{"compound": "Cd2SnO4", "space_group": "Pbam", "system": "(010) surface, 5.0 Å film", "method": "DFT (PBEsol)", "conduction band minimum below the vacuum level [eV]": 4.79}
{"compound": "HgSe", "system": "(110) film, about 9 Å thick, with S for the outermost Se", "method": "WC", "conduction band minimum below the vacuum level [eV]": 4.94}